{"formula": "VMoWReSe8", "sg": "Pmm2", "xc": "vdW-DF", "formation energy [eV/atom]": -0.43}
{"formula": "hexagonal Sn₂AuNi₃", "sg": "P6₃/mmc", "case": "+0.75% biaxial strain in the (0001) plane", "xc": "DFT (PBEsol)", "density of states within about 0.4 eV of the Fermi energy [states/eV per atom]": 0.536, "elastic strain energy [meV atom⁻¹]": 1.598, "average of the two in-plane principal stresses (tension taken as positive) [GPa]": 2.124}
{"formula": "orthorhombic BiPbAu", "sg": "Fddd", "xc": "MACE-MPA-0 (machine-learned potential)", "remark": "without LO-TO splitting", "highest Γ-point phonon frequency [cm^-1]": 102}
{"formula": "trigonal ordered Hg₀.₅Cd₀.₅Se", "sg": "P3m1", "xc": "DFT (r2SCAN)", "D_calc [g/cm^3]": 6.665, "mean NN distance [Å]": 2.668, "unit cell dimension a [Å]": 4.361, "lattice constant c [Å]": 21.37, "average of the 4 shortest interatomic distances from the Hg site [Å]": 2.678}
{"formula": "hexagonal Bi₂NiMn₆", "sg": "P6̄2m", "xc": "r²SCAN+rVV10", "V/N [A^3/atom]": 18.3}
{"formula": "tetragonal ordered Cd₀.₅Zn₀.₅Te", "sg": "P4̄m2", "case": "+1% uniaxial strain along [110]", "xc": "HSEsol", "calculated lowest direct bandgap [eV]": 1.559, "median photon energy of the optical transitions [eV]": 4.907}
{"formula": "monoclinic ordered Sn₀.₅Ge₀.₅Bi₂Te₄", "sg": "C2/m", "xc": "SCAN", "conduction-band effective mass [m_0]": 0.13}
{"formula": "trigonal Nb₃TiGe₂Sn₂", "sg": "P3m1", "xc": "hybrid DFT (HSE06)", "V/N [A^3/atom]": 19.4}
{"formula": "trigonal ordered Ga₁.₅Al₁.₅N₂P", "sg": "P3m1", "case": "-1.5% uniaxial strain along [11-20]", "xc": "DFT (r2SCAN)", "avg. transverse strain εT [%]": 0.360}
{"formula": "tetragonal RbF₅", "sg": "I4₁/amd", "xc": "DFT (r2SCAN)", "formation energy [eV/atom]": -1.00}
{"formula": "GeHfO3", "sg": "Pm-3m", "xc": "rev-vdW-DF2+U", "E_onset (α = 10 μm⁻¹) [eV]": 2.538, "reflectivity R(λ = 589 nm) [%]": 30.20, "optical constant n at 589 nm": 3.416, "k (589 nm)": 0.273, "optical constant n at 193 nm": 1.405, "k (193 nm)": 1.510}
{"formula": "monoclinic C₂₀H₁₈", "sg": "C2", "case": "at 3 GPa", "xc": "PBE0", "calculated VBM–CBM gap [eV]": 4.34}